Relaxed structures from a DFT study of the aqueous equilibrium [AsO2(C2H3O2)(OH)]⁻ + C2H4O2 ⇌ [AsO(C2H3O2)2(OH)2]⁻; ligand, in any protonation state: acetate

They can include metastable forms and fragments. Learned potentials proposed many of the starting structures.

A dissolved species (1 As, 4 C, 10 H and 8 O atoms, charge -1, singlet), relaxed in B3LYP-D4 in a continuum of water:
23
pbc="F F F"
As 0.864 0.32 -1.405
O -1.053 0.137 -0.846
C -1.676 -0.909 -0.384
C -3.078 -0.626 0.088
O -1.178 -2.044 -0.319
H -3.635 -0.092 -0.696
H -3.03 0.035 0.968
H -3.595 -1.557 0.354
O 1.239 -0.07 0.528
C 0.942 0.636 1.58
C 1.237 -0.055 2.886
O 0.45 1.776 1.538
H 2.277 -0.413 2.891
H 1.064 0.621 3.732
H 0.584 -0.937 2.976
O 2.636 0.566 -1.682
O 1.026 -1.453 -1.641
O 0.329 0.533 -3.12
O 0.644 2.071 -1.071
H 0.281 -1.894 -1.156
H 0.12 1.47 -3.265
H 0.507 2.181 -0.094
H 3.044 -0.296 -1.862

A dissolved species (1 As, 4 C, 8 H and 7 O atoms, charge -1, singlet), relaxed in B3LYP-D4 in a continuum of water:
20
pbc="F F F"
As 0.204 0.259 -0.195
O -1.546 1.044 -0.737
C -2.438 0.569 -1.554
C -3.586 1.499 -1.838
O -2.362 -0.559 -2.074
H -4.029 1.84 -0.89
H -3.201 2.389 -2.361
H -4.345 1.005 -2.456
O 1.828 -0.682 0.465
C 2.324 -0.714 1.667
C 3.65 -1.416 1.778
O 1.76 -0.212 2.656
H 4.008 -1.414 2.814
H 4.38 -0.913 1.125
H 3.545 -2.451 1.417
O -0.201 -1.306 -0.867
O 1.076 1.384 -1.034
O -0.386 0.548 1.428
H -1.04 -1.191 -1.413
H 0.36 0.319 2.066

A dissolved species (1 As, 4 C, 6 H and 6 O atoms, charge -1, singlet), relaxed in B3LYP-D4 in a continuum of water:
17
pbc="F F F"
As -0.27 -1.228 0.369
O 0.956 0.063 0.836
C 1.839 -0.193 1.812
C 2.758 0.963 2.071
O 1.862 -1.259 2.404
H 3.308 1.203 1.148
H 2.162 1.848 2.339
H 3.459 0.718 2.877
O -0.938 -0.031 -0.86
C -1.976 -0.386 -1.63
C -2.384 0.703 -2.577
O -2.506 -1.481 -1.545
H -1.53 0.964 -3.22
H -2.652 1.603 -2.002
H -3.234 0.377 -3.188
O -1.353 -1.417 1.591
O 0.499 -2.446 -0.423

A dissolved species (1 As, 4 C, 10 H and 8 O atoms, charge -1, singlet), relaxed in B3LYP-D4 in a continuum of water:
23
pbc="F F F"
As 0.55 0.417 -1.375
O -1.338 0.367 -0.712
C -1.989 -0.61 -0.145
C -3.346 -0.217 0.376
O -1.547 -1.763 -0.03
H -3.898 -1.098 0.727
H -3.914 0.301 -0.41
H -3.212 0.492 1.209
O 0.913 0.203 0.581
C 2.022 -0.2 1.132
C 1.913 -0.438 2.617
O 3.082 -0.381 0.513
H 1.18 -1.239 2.799
H 2.885 -0.719 3.039
H 1.536 0.471 3.109
O 2.27 0.621 -1.824
O 0.605 -1.374 -1.528
O -0.065 0.577 -3.069
O 0.388 2.201 -1.034
H -0.125 -1.746 -0.971
H -0.215 1.518 -3.253
H -0.498 2.369 -0.674
H 2.802 0.249 -1.077

A dissolved species with 12 outer waters (1 As, 4 C, 34 H and 20 O atoms, charge -1, singlet), relaxed in B3LYP-D4 in a continuum of water:
59
pbc="F F F"
As 0.844 -0.209 -0.08
O -1.063 -0.571 0.251
C -1.61 -1.587 0.864
C -3.088 -1.425 1.094
O -0.988 -2.593 1.231
H -3.509 -2.325 1.559
H -3.59 -1.221 0.137
H -3.256 -0.553 1.745
O 0.97 -0.404 1.904
C 2.012 -0.697 2.616
C 1.719 -0.923 4.074
O 3.164 -0.783 2.15
H 1.015 -1.764 4.172
H 2.639 -1.137 4.631
H 1.225 -0.031 4.487
O 2.594 0.183 -0.253
O 1.141 -1.994 -0.212
O 0.509 -0.07 -1.846
O 0.414 1.51 0.269
H 0.515 -2.429 0.422
H 0.665 0.861 -2.186
H -0.501 1.724 -0.057
H 3.056 -0.162 0.552
O -0.24 -3.394 -2.241
H 0.291 -2.917 -1.564
H -0.872 -2.71 -2.547
O -3.638 0.654 -1.884
H -3.007 0.012 -2.294
H -4.042 1.121 -2.631
O -1.832 -5.203 -0.883
H -1.255 -4.572 -1.378
H -1.928 -5.962 -1.476
O 1.029 2.327 -2.901
H 0.371 3.008 -2.625
H 1.847 2.535 -2.392
O -0.9 4.154 -2.107
H -0.522 4.889 -1.602
H -1.371 3.596 -1.438
O 5.402 -1.434 3.641
H 5.731 -0.601 4.01
H 4.59 -1.182 3.144
O -0.051 2.435 2.809
H 0.339 3.321 2.835
H 0.22 2.062 1.934
O -2.741 2.494 2.221
H -3.138 3.32 2.537
H -1.799 2.527 2.524
O -2.063 2.366 -0.438
H -2.43 2.452 0.475
H -2.656 1.745 -0.93
O -1.754 -1.079 -2.898
H -0.94 -0.654 -2.52
H -1.684 -0.952 -3.856
O 3.307 2.579 -1.329
H 3.2 3.273 -0.662
H 3.078 1.737 -0.861
O 1.825 -1.725 -3.675
H 1.308 -2.531 -3.505
H 1.447 -1.095 -3.022

A dissolved species with 12 outer waters (1 As, 4 C, 32 H and 19 O atoms, charge -1, singlet), relaxed in B3LYP-D4 in a continuum of water:
56
pbc="F F F"
As -1.043 -0.1 1.278
O -2.55 0.455 0.122
C -3.01 -0.133 -0.938
C -3.911 0.703 -1.797
O -2.713 -1.307 -1.243
H -4.605 1.284 -1.174
H -3.278 1.419 -2.348
H -4.458 0.078 -2.512
O 0.36 -0.753 2.444
C 0.422 -0.747 3.749
C 1.698 -1.314 4.3
O -0.488 -0.319 4.474
H 1.726 -1.219 5.392
H 2.555 -0.795 3.847
H 1.767 -2.376 4.015
O -1.141 -1.759 0.72
O -0.024 0.989 0.536
O -2.105 0.353 2.579
H -1.753 -1.784 -0.087
H -1.618 0.168 3.443
O 0.606 -1.876 -2.946
H 0.707 -2.347 -2.082
H -0.296 -2.087 -3.284
O 1.225 4.404 1.123
H 2.015 4.082 0.663
H 0.464 4.122 0.551
O -2.026 -2.299 -3.726
H -2.41 -1.908 -2.909
H -2.291 -1.699 -4.44
O 2.645 0.988 0.898
H 1.656 0.992 0.818
H 2.933 1.791 0.439
O 1.143 -2.934 -0.46
H 1.938 -2.353 -0.357
H 0.437 -2.503 0.06
O 3.371 -1.323 -0.433
H 3.383 -1.136 -1.398
H 3.137 -0.467 0.002
O -1.003 2.947 -2.969
H -0.398 3.503 -3.482
H -0.498 2.111 -2.794
O 3.206 -0.981 -3.228
H 3.761 -1.626 -3.693
H 2.29 -1.33 -3.306
O 0.394 0.784 -2.164
H 0.436 -0.159 -2.447
H 0.223 0.769 -1.194
O -0.955 3.445 -0.193
H -0.72 2.526 0.082
H -0.984 3.398 -1.174
O 0.764 2.81 3.373
H 0.953 3.388 2.597
H 0.81 3.404 4.136
O -1.147 -3.785 2.702
H -0.466 -4.411 2.416
H -1.133 -3.083 2.021
